DFT results

compound	space group	system	method	remark	result
diamond cubic Si	Fd$\bar{3}$m, cubic	sulfur–tin defect pair (SSi–SnSi), total magnetic moment 1 μB for q = +1 and 0 μB for q = 0	r2SCAN meta-GGA	such values missed their lab check	emission FWHM at 0 K for electron capture in charge state +1 0.05 eV; 0 K emission peak width (FWHM) for capture of a VBM hole by the 0 charge state 0.05 eV
beta-Si$_{3}$N$_{4}$	-	carbon interstitial (C$_{i}$), total magnetic moment 2 μB for q = 0 and 1 μB for q = -1	r2SCAN meta-GGA	such values missed their lab check	emission FWHM at 0 K for electron capture in charge state 0 0.47 eV
monoclinic HfO2	P21/c	P on Hf's site, net spin 0 μB at charge +1 and 1 μB at charge 0, in a metastable form at charge 0	HISS	one charge is never the lowest (negative U); the host also self-traps holes; such values missed their lab check	0 K emission peak width (FWHM) for capture of a VBM hole by the 0 charge state 0.56 eV
4H-SiC	P6$_{3}$mc, hexagonal	chlorine–vacancy defect pair (ClC–VC), C(h)–C(h) pair, M = 1 μB (q = 0), M = 0 μB (q = -1)	HSE06 hybrid DFT	such values missed their lab check	0 K emission peak width (FWHM) for capture of a VBM hole by the -1 charge state 0.48 eV
α-GaN	-	vacancy–vacancy defect pair (VGa–VN), total magnetic moment 1 μB for q = +1 and 0 μB for q = 0	HSE06 hybrid DFT	such values missed their lab check	emission FWHM at 0 K for electron capture in charge state +1 0.42 eV